O vacancy with added F near the interface of SiO2 on the polar faces of 4H-SiC, 0.9 Å into the amorphous SiO2 from interface 1, the Si face, (0001), of 4H-SiC against SiO2 by hybrid DFT (HSE06) (remark: one site in one model; the passivant doesn't stay bonded at the defect; not checked against measurements) -> binding energy (positive if bound) relative to interstitial F 3.2 Å into the amorphous SiO2 (Fermi level at the CBM of 4H-SiC) 0.72 eV